DFT results

Cd5ZnS6 (R3, No. 146) (biaxially strained by -3% in the (0001) plane, cell otherwise fixed) was studied in DFT-PBEsol, where its theoretical lowest direct bandgap equals 1.255 eV. Ba2CoP3 (P21/c, No. 14) was studied in DFT-PBE, where its a-axis lattice constant equals 6.493 Å, its lattice constant b equals 6.929 Å, its c-axis lattice parameter equals 12.95 Å and its interaxial angle β in the conventional cell equals 90.40 degrees. LaNi2PbSi (I4mm, No. 107) was studied in PET-OMat-S (machine-learned potential), where its atomic volume equals 19.3 Å^3/atom. HfTiSi2C4 (P3m1, No. 156) (biaxially strained by +3% in the (0001) plane, cell otherwise fixed) was studied in DFT-PBE, where its average nearest-neighbor distance equals 1.993 Å, its minimum first-shell distance around Si equals 1.920 Å and its longest Si bond length in the first coordination shell equals 2.026 Å.